First-principles data

| Compound | Space group | Case | Method | Remark | Result |
|---|---|---|---|---|---|
| CoSi$_2$ | Fm-3m | random substitution of cobalt by fluorine, defect-to-lattice-site ratio 12.1:100, corresponding to 36% of the cobalt positions | DFT (PBEsol) | the lattice partly rebuilt itself on relaxing; a cell changed shape, which a film might not allow | N(E$_F$) 0.23 states/(eV atom) |
| a-In–Ga–Zn–O with cation ratio In:Ga:Zn = 10:1:1 | - | O atom (bonded to 4 In; 3.62 Å from the defect) at an O vacancy holding one H (charge +1; as H on metal; the missing O was bonded to 3 In and 1 Ga; nearest metals Ga at 1.9 Å, In at 2.3 Å, In at 2.5 Å, In at 2.8 Å and In at 3.5 Å) | r2SCAN meta-GGA | not checked against measurements; a learned potential made the glass; without the cell's charged background, about 0.2 eV higher per unit of positive charge; with the core hole its sign may differ | initial-state contribution to the O 1s binding energy shift from the average over O atoms in the defect-free film 0.39 eV; initial-state oxygen 1s core-electron binding energy minus that of the same atom without the defect 0.07 eV |